Calculated properties

Formula	Case	Theory	Remark	Result
amorphous In-Zn mixed oxide with a molar In-to-Zn ratio of 1:3	Zn atom (bonded to 3 O; to 4 O without the defect; 1.47 Å from the defect) at an O vacancy with one H 3.0 Å away (charge -1; as H on metal; the missing O was bonded to 1 In and 3 Zn; the metals nearest to the vacant site are Zn at 1.4 Å, Zn at 1.5 Å, In at 2.1 Å, Zn at 2.5 Å and Zn at 3.2 Å)	r²SCAN	such values missed their lab check; a learned potential made the glass; it may ionize in a larger cell; metals trap two of the electrons, and in HSE06 such forms are almost never as stable as charge +1	C_Q (e²qQ/h) of ⁶⁷Zn 13.8 MHz; η (EFG) 0.34
non-crystalline In$_{2}$O$_{3}$	O atom (bonded to 3 In; 3.02 Å from the defect) at an O vacancy holding one H (charge +1; as H on metal; the missing O was bonded to 4 In; nearest metals In at 2.0 Å, In at 2.1 Å, In at 2.2 Å, In at 2.9 Å and In at 3.5 Å)	r²SCAN	such values missed their lab check; a learned potential made the glass	C_Q(¹⁷O) 5.64 MHz; η (EFG) 0.10
shorted FeCAP made of (001)-oriented Pca21 Hf$_{0.5}$Zr$_{0.5}$O$_{2}$ and (111)-oriented, nitrogen-terminated TiN electrodes	8 cation planes thick, ordered alloy, rock-salt TiN strained to fit the film, abrupt single-domain model, polarization counted from cubic fluorite, with 1 O removed for each outermost cation at its top interface, polarized toward the top interface	PBEsol on r2SCAN+rVV10 geometries	not checked against measurements; an electrode reconstructed; an electrode reconstructed in the reference capacitor	change in electron barrier height at the top interface relative to the stoichiometric interface -3.36 eV
amorphous multicomponent oxide with In, Ga and Zn cations in a mole ratio of 4:1:1	O atom (bonded to 2 In, 1 Ga and 1 Zn at 1.85 to 2.39 Å), defect-free, quenched sample 5	HSE06 on r2SCAN geometries	such values missed their lab check; a learned potential made the glass	C_Q(¹⁷O) 4.15 MHz
HCOOH* → COOH* + H* on Rh(100)	-	rev-vdW-DF2	this method missed its lab check	reaction barrier measured from the adsorbed reactant 0.22 eV; apparent activation barrier, referenced to the gas-phase reactant -0.56 eV
the reaction N2H4* → NH2NH* + H* on Ir(211) precovered with 1.8 CH2CHCH2 per nm²	1.09 nm² cell	r2SCAN+rVV10//rev-vdW-DF2	not checked against measurements	reaction energy for separately adsorbed reactants and products -0.78 eV
W(110) clean surface	reaction C5H5* → C5H4* + H* (ligand's decomposition on a metal; following CpH → C5H5* + H), 1.13 nm² cell	RPBE//r2SCAN+rVV10	-	E$_{act}$ 0.94 eV; E$_{a}$,rev 0.96 eV
glassy GeO$_{2}$	reaction Ge-O + NH3 → Ge-NH2 + H-O of one molecule with one Ge-O bond, at one 1.76 Å bond picked as typical, with the attacked Ge bonded to O at 1.74, O at 1.75, O at 1.76 and O at 1.77 Å, and the leaving O to 2 Ge at an angle of 126° to the bond, with the molecule beside it, before it reacts	r2SCAN+rVV10	a learned potential made the glass; other bonds change too	net charge on the attacked Ge by Bader partitioning 2.51 e; q$_{Bader}$(leaving O) -1.27 e; AIM charge on the nitrogen atom from the reactant molecule -1.24 e; partial charge (Bader) on the transferred H 0.47 e
SiH$_{3}$CH$_{3}$* → CH$_{3}$* + SiH$_{3}$* on Ta-precovered, Si-terminated TaSi$_{2}$(10$\bar{1}$2) (17.7 Ta/nm²)	1.53 nm² cell	harmonic transition-state theory on r2SCAN+rVV10//rev-vdW-DF2	the same calculation in rev-vdW-DF2 missed its lab check on clean surfaces' barriers; it may split as it lands; the layer has a lower arrangement that the search missed; the barrier may be too high, as the path starts above the reactants' lowest state	log10 of the rate constant of the forward reaction in s⁻¹ at 200 °C 4.2; log10 of the rate constant of the forward reaction in s⁻¹ at 300 °C 5.7; log10 of the rate constant of the forward reaction in s⁻¹ at 400 °C 6.8
SiHCl$_{3}$* → SiCl$_{3}$* + H* step on Si-terminated CoSi$_{2}$(111) at an N,N'-diisopropylacetamidinate (iPr-amd) precoverage of 1.3 nm⁻²	1.49 nm² cell, iPr-amd: N,N'-diisopropylacetamidinate	harmonic transition-state theory on RPBE//rev-vdW-DF2	may be too fast, as any rise to the separated fragments isn't counted	decadic logarithm of the reactive sticking coefficient at 300 °C in the absence of blocking by the layer -21.1
gas-phase ligand-exchange reaction ReF$_{6}$ + AlH$_{3}$ → ReHF$_{5}$ + AlH$_{2}$F	-	CCSD(T)//ωB97X-D3(BJ)	not checked against measurements; strong spin-orbit coupling is left out; its basis overbinds saddles with such heavy atoms, so the barrier is probably too low	relative enthalpy of the transition state at 298 K, doublet path, step 2/2, versus separated reactants -121.6 kJ mol⁻¹
transition state for H diffusion into Cu(100)	the most weakly bound atom of an adsorbed layer of 15.4 H atoms/nm² (9 per cell), with the others left on the surface, between its most stable site on the surface and that up to 2.15 Å deep	rev-vdW-DF2	the saddle leads to a state with another adatom moved	magnitude of the largest host-atom displacement from all H in the simulation cell 0.81 Å; energy needed to deform the host lattice to accommodate all H atoms in the cell 1.03 eV